one-shot HSE06 on r2SCAN+rVV10 orbitals and geometries run on a free-standing (101) film of 8 cation layers cut from polar orthorhombic (Pca21) Hf0.5Zr0.5O2, polar axis c, Hf and Zr in alternate planes, with 1 H2O taken up on each face per 37 Å² cell (remark: not checked against measurements; it may have no barrier to the lower form; sensitive to the arrangement of H; only metastable; the k-mesh can miss a band edge) finished: ionization potential E_vac − E_VBM at the positively polarized surface = 6.02 eV, IE of the P⁻ face = 7.92 eV, E_ea (positively polarised face) = 1.41 eV, depth of the conduction band minimum below the vacuum level of the negative polar face = 3.31 eV, theoretical energy band gap (counting any surface states) = 4.6 eV
r2SCAN+rVV10 run on unsupported 6-cation-layer ZrO2 (001) slab cleaved from the monoclinic P21/c phase, H2O adsorbed on both faces, 3 per 27 Å² on each (remark: not checked against measurements; some molecules are loosely bound and turn easily; sensitive to the arrangement of H; the k-mesh can miss a band edge) finished: ionisation energy on the higher-vacuum-level side = 7.17 eV, ionisation energy on the lower-vacuum-level side = 6.20 eV, electron affinity (E_vac − E_C), higher-E_vac face = 2.91 eV, EA (lower-vacuum-level face) = 1.95 eV, theoretical energy band gap (counting any surface states) = 4.3 eV